## ferroelectric Pca2_1 Hf0.5Zr0.5O2(001) film sandwiched between Mo(110) electrodes under short-circuit conditions, 8 cation planes thick, ordered alloy, bcc Mo strained to fit the film, abrupt single-domain model, polarization counted from cubic fluorite, with Mg in place of all the outermost cations and 1 O removed for each outermost cation at its top interface, polarized away from the top interface
PBEsol on r2SCAN+rVV10 geometries results
remark: not checked against measurements; the film became distorted at an interface
top-interface CBO shift from the stoichiometric-interface value: 0.91 eV